Computed values

With ωB97M-V/C-PCM//B3LYP-D4, we obtain for rupture of the silicon–oxygen bond of the low-k organosilicate model compound Si(CH3)(OH)2-OSiH3 by the HF2⁻ anion in an aqueous medium (no further explicit waters, etchant at 1 mol/L, associative path) (remark: this method missed its lab check; with so few waters the separated reactants lie too high, so the etchant seems too reactive) a Gibbs energy of the reactant complex relative to the separated reactants (25 °C) of -4.8 kJ/mol, a Gibbs energy of the first transition state relative to the separated reactants (Si-F forms, 25 °C) of 40.9 kJ/mol, a Gibbs energy of the intermediate relative to the separated reactants (adduct, 25 °C) of 29.4 kJ/mol, a Gibbs energy of the second transition state relative to the separated reactants (Si-O breaks, 25 °C) of 40.1 kJ/mol and a Gibbs energy of the product complex relative to the separated reactants (25 °C) of 2.1 kJ/mol. With ωB97M-V/C-PCM//B3LYP-D4, we obtain for the Sn–O bond-breaking reaction of HCl with the Sn(CH3)(OH)2-OSn(OH)2CH3 cluster (Sn-oxo photoresist model) in water (3 further explicit waters, etchant at 1 mol/L, its parts already together, a path on which the metal first binds the new group) (remark: this method missed its lab check; includes the metal's uptake of water; the metal may hold too few waters; forms with a further bridge, which can be much lower, were left out) a Gibbs energy of the reactant complex relative to the separated reactants (25 °C) of -67.3 kJ/mol and a Gibbs energy of the first transition state relative to the separated reactants (Sn-Cl forms, 25 °C) of -51.6 kJ/mol. With r²SCAN-D4/SMD//B3LYP-D4, we obtain for the joint attack of HF and H3O⁺ on Si(OH)3-OTi(OH)3 (a cluster representing titanium silicate) that breaks the Si–O bond in water (3 further explicit waters, etchant at 1 mol/L, its parts already together, associative path) (remark: this method missed its lab check; includes the metal's uptake of water; the metal may hold too few waters; forms with a further bridge, which can be much lower, were left out) a Gibbs energy of the reactant complex relative to the separated reactants (25 °C) of -25.0 kJ/mol, a Gibbs energy of the first transition state relative to the separated reactants (Si-F forms and H transfer, 25 °C) of 8.5 kJ/mol, a Gibbs energy of the intermediate relative to the separated reactants (adduct, 25 °C) of -25.0 kJ/mol, a Gibbs energy of the second transition state relative to the separated reactants (Si-O breaks, 25 °C) of 3.0 kJ/mol and a Gibbs energy of the product complex relative to the separated reactants (25 °C) of -13.8 kJ/mol. Calculations on the aqueous cleavage of the Si-Si bond of SiH(OSiH3)2-SiH3 (a cluster model of silicon's native oxide) by acid hydrolysis with H3O⁺ (3 further explicit waters, etchant at 1 mol/L, direct path with no adduct) with ωB97M-V/C-PCM//B3LYP-D4 (remark: this method missed its lab check; probably too high, as the hydronium must stay beside the bond) yield a Gibbs energy of the reactant complex relative to the separated reactants (25 °C) of 49.6 kJ/mol, a Gibbs energy of the transition state relative to the separated reactants (Si-O forms, Si-Si breaks and 2 H transfers, 25 °C) of 168.2 kJ/mol and a Gibbs energy of the product complex relative to the separated reactants (25 °C) of -66.8 kJ/mol. Calculations on the B-O bond-breaking reaction in wet etching of borosilicate glass (modeled as a B(OH)2-OSi(OH)3 cluster) by aqueous OH⁻ (no further explicit waters, etchant at 1 mol/L, associative path) with LC-ωPBE-D3(BJ)/SMD//B3LYP-D4 (remark: this method missed its lab check; with so few waters the separated reactants lie too high, so the etchant seems too reactive) yield a Gibbs energy of the reactant complex relative to the separated reactants (25 °C) of -68.7 kJ/mol, a Gibbs energy of the first transition state relative to the separated reactants (B-O forms and H transfer, 25 °C) of -24.6 kJ/mol, a Gibbs energy of the intermediate relative to the separated reactants (adduct, 25 °C) of -75.2 kJ/mol, a Gibbs energy of the second transition state relative to the separated reactants (B-O breaks, 25 °C) of -15.3 kJ/mol and a Gibbs energy of the product complex relative to the separated reactants (25 °C) of -64.5 kJ/mol. With ωB97M-V/SMD//B3LYP-D4, we obtain for the aqueous oxidation of the Si-Ge bond of Si(OH)-Ge at a corner of a ten-atom cage cut from silicon and capped with H, as on a (111) face, with Si elsewhere (a cluster model of SiGe) by HO2⁻ (3 further explicit waters, etchant at 1 mol/L, multistep oxidation) (remark: this method missed its lab check) a Gibbs energy of the reactant complex relative to the separated reactants (25 °C) of -18.5 kJ/mol, a Gibbs energy of the first transition state relative to the separated reactants (Si-O forms, 25 °C) of 21.8 kJ/mol, a Gibbs energy of the intermediate relative to the separated reactants (adduct, 25 °C) of -7.8 kJ/mol, a Gibbs energy of the second transition state relative to the separated reactants (Ge-O forms, Si-Ge breaks and O-O breaks, 25 °C) of 16.3 kJ/mol and a Gibbs energy of the product complex relative to the separated reactants (25 °C) of -433.4 kJ/mol. Calculations on the aqueous oxidation of the Ge-Si bond of GeH3-SiH3 (a cluster model of SiGe) by H2O2 with F⁻ (3 further explicit waters, etchant at 1 mol/L, its parts already together, multistep oxidation) with LC-ωPBE-D3(BJ)/SMD//B3LYP-D4 (remark: this method missed its lab check) yield a Gibbs energy of the reactant complex relative to the separated reactants (25 °C) of 23.1 kJ/mol, a Gibbs energy of the first transition state relative to the separated reactants (Si-F forms, 25 °C) of 55.5 kJ/mol, a Gibbs energy of the first intermediate relative to the separated reactants (with the bond whole, 25 °C) of 50.6 kJ/mol, a Gibbs energy of the second intermediate relative to the separated reactants (with the bond broken and nothing in its place, 25 °C) of 76.4 kJ/mol, a Gibbs energy of the third intermediate relative to the separated reactants (with the bond broken and nothing in its place, 25 °C) of 73.6 kJ/mol and a Gibbs energy of the fourth transition state relative to the separated reactants (Ge-O forms and O-O breaks, 25 °C) of 135.8 kJ/mol. With LC-ωPBE-D3(BJ)/SMD//B3LYP-D4, we obtain for the breaking of the Si-O bond in a cluster model of SiGe, Si(GeH3)3-OH, on reaction with H3PO4 in the aqueous phase (3 further explicit waters, etchant at 1 mol/L, direct path with no adduct) (remark: this method missed its lab check) a Gibbs energy of the reactant complex relative to the separated reactants (25 °C) of 20.0 kJ/mol, a Gibbs energy of the transition state relative to the separated reactants (Si-O forms, Si-O breaks and H transfer, 25 °C) of 63.6 kJ/mol and a Gibbs energy of the product complex relative to the separated reactants (25 °C) of 5.7 kJ/mol.